Calculated properties

Within DFT-r2SCAN, Cs2Ba(SeO3)2 (R-3m) is found to have an electron density of states mass of 6.1 m_e, an effective density of conduction states at 300 K of 3.8e+20 per cm³, a distance to the next conduction band of 0.11 eV, a hole mass of 5.8 m_e, a hole density of states mass of 13 m_e and an effective density of valence states at 300 K of 1.1e+21 per cm³.
monoclinic MnAlTeO6 (C2/c) was studied in r2SCAN+U, where its hole mass (along [101]) equals 1.7 m_e, its hole mass (along b) equals 1.8 m_e and its hole mass (at 27° from a) equals 6.3 m_e.
monoclinic K4RhO4 (C2/m) was studied in DFT-r2SCAN, where its mean spins with what they induce (Rh) equals 3 μB.
Within r2SCAN+rVV10, rhombohedral BaSrAsCl (R3m) is found to have a distance to the next valence band of 0.00 eV.